formula	case	method	remark	energy of molecular adsorption, with negative values meaning bound [eV]
a-SiO<sub>2</sub> with a surface OH coverage of 4.1 per nm²	MoO2Cl2 adsorbed on a full inhibitor layer of CF3COOH (bound by CF3COOH + OH* → C2O2F3* + H2O; 3.4 per nm²), 1.45 nm² surface unit cell	r2SCAN+rVV10	not checked against measurements; one patch of a glass that a learned potential made; the slab has a lower form	-0.53